Calculated properties

At the CCSD(T)//PBE0-D3(BJ) level, the gas-phase reaction GaMe3(SMe2) → GaMe3 + Me2S shows a ΔH_diss(298 K) of the bond of 56.6 kJ mol⁻¹.